Calculated properties

With GGA-PBEsol, we obtain for polar Pca2₁ HfO2 with cation-site fractions of 3.12% Sc and 3.12% P (zero external stress, one special quasi-random Hf30ScPO64 cell, domain-wall-free switching with interchange of the spacer and polar layers) (remark: not checked against measurements; another path to the same state is lower) a polarization switching barrier of 82.7 meV per formula unit.